Calculated properties

Q: What does r2SCAN+rVV10 give for the reaction O-H* + Ti(OMe)4 → O-Ti(OMe)3* + MeOH (first ligand exchange) on (0001) surface of α-Al2O3, hydroxylated with 15.3 bridging OH per nm² (calculated in a cell of 1.37 square nanometers)?
A: The TS bond length of the new H-O bond is 1.26 Å, the TS bond length of the new Ti-O bond is 2.11 Å, the TS bond length of the scissile O-H bond is 1.14 Å, the TS bond length of the scissile Ti-O bond is 2.13 Å and the lower bound on the imaginary frequency of the transition state is 476 cm-1.

Task: estimate the r2SCAN+rVV10 result for one Sc atom on free-standing pristine monolayer GaSe (where it lands) (remark: this method missed its lab check).
Answer: vertical distance from the sheet midplane 3.25 Å

Q: What does transition-state theory with Eckart tunneling on r2SCAN-D4//ωB97X-D3(BJ) give for the gas-phase ligand exchange B(CH2CH3)(CH3)2 + Zn(C2H5)2 → B(CH2CH3)2(CH3) + Zn(C2H5)(CH3) (remark: not checked against measurements)?
A: The log10 rate constant (cm3 molecule-1 s-1, 100 °C, high-P limit) is -18.6, the log10 rate constant (cm3 molecule-1 s-1, 200 °C, high-P limit) is -18.2, the log10 rate constant (cm3 molecule-1 s-1, 300 °C, high-P limit) is -17.9 and the log10 rate constant (cm3 molecule-1 s-1, 400 °C, high-P limit) is -17.6.

Q: What does PBE0-D3(BJ)//ωB97X-D3(BJ) give for the ZrCl2(NiPr2) + Cl⁺ + 2e⁻ channel in the electron ionization of gas-phase ZrCl3(NiPr2) (remark: not checked against measurements)?
A: The 0 K thermochemical limit for the reaction is 18.04 eV.

Q: What does rev-vdW-DF2 give for an ordered monolayer of the thiol C6H6S (R-SH → RS* + H*, R = phenyl, H* on a surface anion) on bare GeO2(110) in the rutile structure (surface density 2.8 molecules per nm², 1 in each cell) (remark: this kind of calculation missed its lab check; sensitive to the slab's thickness)?
A: The SAM thickness (uncoated surface's top atom to molecules' top atom, H atoms excluded) is 3.8 Å.

Q: What does r2SCAN on r2SCAN+rVV10 geometries give for an F atom (bonded to 3 Ta of the surface; one of 4 alike) of reacted hexafluorobutadiene (split into 4 × F (on Ta) and C4F2 (on Ta)) on bare (110)-oriented tantalum surface (at a coverage of 0.81/nm²) (remark: other products may be lower)?
A: The net Bader charge of the fluorine atom in the ground state is -0.78 e, the Bader charge of F with the core hole (hole charge included) is -0.09 e, the screening electrons gained by the adsorbate with the core hole (Bader count, which overstates charge transfer) is 0.37 and the range (max − min) of F 1s shifts over like atoms in the initial-state approximation is 0.07 eV.

Task: estimate the r2SCAN result for Al3Nb [I4/mmm, tetragonal] (D0₂₂, ideal tension in [111], relaxed transverse and shear stresses) (remark: past the first instability in r2SCAN).
Answer: ΔV/V0 at 15% tensile strain 10.4 %, ΔV/V0 at 17.5% tensile strain 11.9 %, ΔV/V0 at 20% tensile strain 13.4 %, ΔV/V0 at 22.5% tensile strain 14.7 %, ΔV/V0 at 25% tensile strain 16.3 % and ΔV/V0 at 27.5% tensile strain 17.6 %

Task: estimate the LDA result for tetragonal (P42/nmc) ZrO2 with N on 1.56% of the anion sites and Cl on 1.56% of the anion sites (stress-free, Zr32O62NCl cell) (remark: the same calculation in r2SCAN+rVV10 missed its lab check; functionals disagree widely).
Answer: mean static relative permittivity at constant strain 44.7, smallest principal component of the clamped static dielectric tensor 21.0, intermediate principal low-frequency dielectric constant at constant strain, ionic plus electronic 54.4 and highest principal static k value at fixed strain 58.6

Q: What does ωB97X-D3(BJ) give for the reaction of Ta(CH3)3Cl2 with CH3OH to form Ta(CH3O)(CH3)2Cl2 and CH4 in the gas phase?
A: The entropy change from separated reactants to the transition state on the singlet potential energy surface at 298 K and 1 bar is -182.0 J/(mol K) and the ΔZPE‡ (singlet, relative to separated reactants) is 2.0 kJ mol⁻¹.

Q: What does r2SCAN give for N diffusion along the coincidence interface of Mo(110) with β-Si3N4(0001) (matched at 15:2 surface cells, rotated by 19.5°, Si3N4 strained by 3.6% and 1.5%) (remark: this method missed its lab check; an idealized interface)?
A: The energy change on segregation from the lowest-energy site in bulk Mo (negative if energetically favourable) is -2.03 eV.

Q: What does HSE06 give for scandium on the tungsten site (Sc_W) in WO3 [P21/c, monoclinic] (remark: this charge state isn't settled)?
A: The d_min(Sc–O), q = 0 is 1.95 Å, the displacement of Sc from the lattice site in charge state 0 is 0.42 Å, the d_min(Sc–O), q = -3 is 1.98 Å and the displacement of Sc from the lattice site in charge state -3 is 0.06 Å.

Q: What does harmonic transition-state theory on rev-vdW-DF2 give for SiH4* dissociation into SiH3* and H* on the Si-terminated (112) surface of tetragonal MoSi2 with 6.5 preadsorbed I atoms per nm² (1.24 nm² of surface per periodic cell) (remark: this method missed its lab check on clean surfaces' barriers; the surface itself rearranges; the layer rearranges into a lower form than its reference; the layer has a lower arrangement that the search missed)?
A: The log10(k_rev/s⁻¹) at 300 °C, per site at unit coverages is 5.2.

Task: estimate the r2SCAN+rVV10 result for the reaction O-H* + O-SiHMe2* → (O)2SiMe2* + H2 (later ligand exchange; following O-H* + SiH2Me2 → O-SiHMe2* + H2; the grafted Si is bonded to one O of the surface) on a-SiO2 surface, OH coverage 4.1 nm⁻² (cell cross-section 1.45 nm² parallel to the surface) (remark: one patch of a glass that a learned potential made).
Answer: zero-point correction to the activation barrier -0.13 eV and change in zero-point energy on reaction to the separated products -0.21 eV

Q: What does rev-vdW-DF2 give for C incorporated interstitially just under the mixed Al–Ru termination of RuAl(110) (1.3 C atoms/nm², lowest-energy site 2.15–4.3 Å below the surface)?
A: The perpendicular height of carbon measured from the outermost atoms of the clean surface is -3.12 Å, the distance from the carbon atom to its nearest aluminum neighbor is 1.94 Å, the distance from the carbon atom to its nearest ruthenium neighbor is 2.03 Å and the C Bader charge is -1.45 e.

Q: What does ωB97M-V/SMD//B3LYP-D4 give for the aqueous cleavage of the Si-Si bond of Si(SiH3)F2-SiH3 (a cluster model of silicon) by F⁻ (2 further explicit waters, etchant at 1 mol/L, associative path) (remark: this method missed its lab check)?
A: The Δ‡G at 25 °C (greatest increase from the reactants or any preceding local minimum) is 58.0 kJ mol⁻¹, the base-10 logarithm of the per-bond Eyring rate in s⁻¹ at 25 °C and an etchant concentration of 1 mol L⁻¹ is 2.6 and the log k2 (Eyring, per bond, k2 in M⁻¹ s⁻¹, 25 °C, infinite dilution) is 7.7.

Task: estimate the rev-vdW-DF2 result for the band of the Si-Ge stretch of GeH3 bonded to Si (mixed with the motion of the slab's own bonds; one mode per cell) at the reacting site after the step Ge2H6(g) → GeH3* + GeH3* (at the two atoms of one dimer (bare Si and bare Ge)) on otherwise H-covered Si(001)-2×1 (2.4 nm² cell) (remark: the product may have lower forms; less sure, as it couples to atoms that were held).
Answer: band position (harmonic approximation) 400 cm-1

Task: estimate the r2SCAN result for an O atom (bonded to 3 In and 1 Zn; 3.48 Å from the defect) at interstitial H (charge -1; as a hydroxyl; nearest metals In at 2.5 Å, Zn at 2.5 Å, In at 2.6 Å, In at 2.7 Å and In at 3.0 Å) in amorphous ternary oxide containing indium and zinc in a mole ratio of 2 to 1 (remark: not checked against measurements; a learned potential made the glass; it may ionize in a larger cell; metals trap two of the electrons, and in HSE06 such forms are almost never as stable as charge +1; without the cell's charged background, about 0.2 eV higher per unit of positive charge; with the core hole its sign may differ).
Answer: O 1s binding energy shift in the initial-state approximation, relative to the O mean in the pristine film -0.54 eV and initial-state O 1s core-level binding energy shift relative to the same atom in the defect-free structure -0.27 eV

Task: estimate the DD-PBE0 on HSE06 geometries result for Ba on Hf's site next to Nb on Hf's site in monoclinic HfO2 [P21/c] (charge -2, spin 1/2, about C1 symmetry, nucleus: Nb with 7 O at 1.92 to 2.38 Å, part of the defect and with the most spin) (remark: not checked against measurements).
Answer: ⁹³Nb quadrupolar coupling constant (CQ) -103 MHz

Task: estimate the rev-vdW-DF2 result for parallel bilayer WSi2N4 sliding AbBcBbA BcCaCcB → AbBcBbA CaAbAaC (sites lettered from the bottom, anions in capitals) (-4% in-plane biaxial strain, sites labeled bottom to top, uppercase for anions and lowercase for cations) (remark: not checked against measurements).
Answer: shear domain-wall energy per unit length in the FK model 1.441 eV/nm, tensile domain wall energy (Frenkel-Kontorova model) 2.496 eV/nm and FK-model width of a tensile domain boundary 15.12 nm

Task: estimate the HSE06 on r2SCAN geometries result for an O atom (bonded to 2 Ga and 1 Zn; 2.98 Å from the defect) at interstitial H (charge +1; as a hydroxyl; nearest metals In at 2.7 Å, In at 2.8 Å, Zn at 2.8 Å, Zn at 2.8 Å and Ga at 3.1 Å) in amorphous indium gallium zinc oxide with an atomic ratio of In:Ga:Zn = 2:1:3 (remark: such values missed their lab check; a learned potential made the glass; includes a lasting rearrangement of the glass).
Answer: NQCC C_Q for ¹⁷O 4.99 MHz

Task: estimate the r2SCAN result for an O atom (bonded to 2 In and 1 Ga; 2.93 Å from the defect) at interstitial H (charge -1; as a hydroxyl; nearest metals Ga at 2.4 Å, Ga at 2.5 Å, Ga at 2.8 Å, In at 2.9 Å and In at 3.2 Å) in amorphous ternary oxide containing indium and gallium in a mole ratio of 1 to 2 (remark: such values missed their lab check; a learned potential made the glass; metals trap two of the electrons, and in HSE06 such forms are almost never as stable as charge +1; includes a lasting rearrangement of the glass).
Answer: NQCC C_Q for ¹⁷O 5.27 MHz and quadrupolar asymmetry parameter ηQ 0.16

Q: What does r2SCAN give for an O atom (bonded to 1 In and 3 Zn; 2.06 Å from the defect) at interstitial H (charge +1; as a hydroxyl; nearest metals Zn at 2.4 Å, Zn at 2.5 Å, Zn at 2.5 Å, In at 2.6 Å and In at 2.7 Å) in amorphous indium gallium zinc oxide with an atomic ratio of In:Ga:Zn = 5:1:3 (remark: such values missed their lab check; a learned potential made the glass; the structure isn't a minimum in HSE06; includes a lasting rearrangement of the glass)?
A: The NQCC C_Q for ¹⁷O is 2.60 MHz and the quadrupolar asymmetry parameter ηQ is 0.39.

Q: What does RPBE//r2SCAN+rVV10 give for the removal of one surface atom as GaBr3(g) on initially clean GaAs(110) with 4.4 adsorbed HBr molecules per nm² (simulation cell with a 1.35 nm² cross-section parallel to the surface) (remark: not checked against measurements; an upper bound)?
A: The energy of removal at the most favourable site found, using surface ligands where any are needed is 1.77 eV.

Task: estimate the TASK result for N on O's site near the interface of amorphous Al2O3 on β-Ga2O3(-201) (5.9 Å into the β-Ga2O3 from interface 1) (remark: one site in one model; shallow levels aren't counted).
Answer: stable defect charge with Fermi energy at the valence band top of β-Ga2O3 1 e and favored defect charge state with the Fermi level at EC of β-Ga2O3 -1 e